{"compound": "tetragonal ScZr2In", "space_group": "I4/mmm", "method": "r2SCAN+rVV10", "net magnetic moment μ [Bohr magnetons per atom]": 0.00}
{"compound": "ZnMn3O7·3H2O", "space_group": "R-3", "method": "r2SCAN+U+rVV10", "remark": "the magnetic order is undecided", "net magnetic moment μ [Bohr magnetons per atom]": 0.45}
{"compound": "tetragonal Co4Pt5", "space_group": "I4/mmm", "method": "r²SCAN", "net magnetic moment μ [Bohr magnetons per atom]": 1.05}
{"compound": "hexagonal BaAl(BO3)F2", "space_group": "P63/m", "method": "r²SCAN", "net magnetic moment μ [Bohr magnetons per atom]": 0.00}
{"compound": "orthorhombic Ba6Pt", "space_group": "Pnma", "method": "r²SCAN", "net magnetic moment μ [Bohr magnetons per atom]": 0.00}
{"compound": "monoclinic AgHgSbSe2", "space_group": "P21/m", "method": "r2SCAN+rVV10", "net magnetic moment μ [Bohr magnetons per atom]": 0.00}
{"compound": "Ta2PdS5", "space_group": "Cmcm", "method": "r2SCAN+rVV10", "net magnetic moment μ [Bohr magnetons per atom]": 0.00}
{"compound": "monoclinic SrRu3O9", "space_group": "P21/m", "method": "r²SCAN", "net magnetic moment μ [Bohr magnetons per atom]": 0.00}